Simulation summary

When the Niᵢ–Zn_Si pair in silicon-I (charge 0, spin 1, about C3v symmetry, nucleus: Si with 4 Si at 2.35 to 2.37 Å, 4.3 Å from the atom with the most spin, mean of 6 alike) is calculated with r2SCAN on HSE06 geometries (remark: the ground state is unsure; the isotropic part lacks core polarization), the A_iso(²⁹Si) is -4.97 MHz and the silicon-29 dipolar hyperfine coupling constant (A∥ − A_iso)/2 is -1.28 MHz. We ran DD-PBE0 on HSE06 geometries on Be_C in 4H-silicon carbide (4H polytype, charge -1, spin 1/2, on the quasi-cubic site of C, about Cs symmetry, nucleus: Si with 4 C at 1.89 to 1.91 Å, 3.15 Å from the atom with the most spin) (remark: the isotropic part lacks core polarization) and found that its A_iso(²⁹Si) is 4.54 MHz and its silicon-29 dipolar hyperfine coupling constant (A∥ − A_iso)/2 is -1.62 MHz. We ran r2SCAN on HSE06 geometries on Re_Si in quartz (silica) (P3₂21, No. 154) (charge +2, spin 1/2, about C2 symmetry, nucleus: Si with 4 O at 1.58 to 1.72 Å, 3.27 Å from the atom with the most spin, mean of 2 alike) (remark: the isotropic part lacks core polarization) and found that its A_iso(²⁹Si) is -12.0 MHz and its silicon-29 dipolar hyperfine coupling constant (A∥ − A_iso)/2 is -1.51 MHz.